Simulation summary

potassium sodium magnesium antimonide KNaMg2Sb2 (#99) by r²SCAN+rVV10 -> average net Bader charge per K atom 0.74 e, average net Bader charge per Na atom 0.84 e, average net Bader charge per Mg atom 1.54 e, average net Bader charge per Sb atom -2.33 e
C32H32N6O2 (#2) by r²SCAN+rVV10 -> average net Bader charge per C atom 0.22 e, average net Bader charge per H atom 0.09 e, average net Bader charge per O atom -1.24 e, average net Bader charge per N atom -1.24 e
indium chromium fluoride In2CrF5 (#2) by r²SCAN+U -> average net Bader charge per In atom 0.90 e, average net Bader charge per Cr atom 2.06 e, average net Bader charge per F atom -0.77 e
Rb2SSb2Te3 (#1) by r²SCAN+rVV10 -> average net Bader charge per Rb atom 0.80 e, average net Bader charge per Sb atom 0.69 e, average net Bader charge per Te atom -0.66 e, average net Bader charge per S atom -1.00 e
C22H34O4 (#2) by r²SCAN+rVV10 -> average net Bader charge per C atom 0.13 e, average net Bader charge per H atom 0.05 e, average net Bader charge per O atom -1.13 e
scandium gold germanide Sc2AuGe2 (#127) by r2SCAN -> average net Bader charge per Sc atom 1.54 e, average net Bader charge per Au atom -1.14 e, average net Bader charge per Ge atom -0.97 e
Mg2Ag4Zn (Cmmm) by r2SCAN -> average net Bader charge per Mg atom 1.52 e, average net Bader charge per Ag atom -0.75 e, average net Bader charge per Zn atom -0.02 e
ZrFeIr intermetallic (#74) by r2SCAN -> average net Bader charge per Zr atom 1.59 e, average net Bader charge per Fe atom 0.06 e, average net Bader charge per Ir atom -1.65 e